Task: estimate the r2SCAN+rVV10 result for a tetragonal Cd6Te5S(111) slab (No. 113) (remark: may be polar).
Answer: γ_surf 0.5 J/m²

Q: What does r2SCAN give for the (11-2) surface of Bi4Sc3InO16 (P2)?
A: The γ_surf is 1.1 J/m².

Q: What does r2SCAN+rVV10 give for a hexagonal silicon diiodide(11-21) slab (No. 176)?
A: The γ_surf is 0.3 J/m².

Task: estimate the r2SCAN+rVV10 result for the (100) surface of Y2NiSb2 (I-42d) (no spin).
Answer: γ_surf 1.1 J/m²

Q: What does r2SCAN+rVV10 give for the (0001) surface of Ca2ThBrF5 (R-3m)?
A: The γ_surf is 0.1 J/m².

Q: What does r2SCAN give for the (100) surface of CsPd2As2 (Pnma)?
A: The γ_surf is 0.3 J/m².

Task: estimate the r2SCAN result for a hexagonal Re4OsN(0001) slab (No. 187).
Answer: γ_surf 1.5 J/m²

Task: estimate the r2SCAN+rVV10 result for the (210) surface of K2PdAs2 (Cmcm) (remark: perhaps lowered by a distortion).
Answer: γ_surf 0.3 J/m²

Task: estimate the r2SCAN result for a tetragonal LaNiGa(001) slab (No. 129) (NSP calculation).
Answer: γ_surf 0.5 J/m²

Q: What does r2SCAN give for a monoclinic GaSi3C3N(010) slab (No. 6) (remark: may be polar)?
A: The γ_surf is 2.8 J/m².

Task: estimate the r2SCAN+rVV10 result for a monoclinic Pb11In6SnTe12I6(20-1) slab (No. 8).
Answer: γ_surf 0.3 J/m²

Q: What does r2SCAN give for the (201) surface of MgNiIr5CdB2 (P2/m) (no spin)?
A: The γ_surf is 2.0 J/m².

Q: What does r2SCAN+rVV10 give for a rhombohedral Li2Mo3Te4(10-11) slab (No. 146) (remark: perhaps lowered by a distortion)?
A: The γ_surf is 0.5 J/m².

Task: estimate the r2SCAN+rVV10 result for an orthorhombic Pd3Cu2Au4Sn(131) slab (No. 65).
Answer: γ_surf 1.5 J/m²

Q: What does r2SCAN give for a tetragonal Rb2Ir2PtGe3(001) slab (No. 111)?
A: The γ_surf is 0.1 J/m².

Q: What does r2SCAN give for a tetragonal Fe3Co(100) slab (No. 123)?
A: The γ_surf is 2.7 J/m².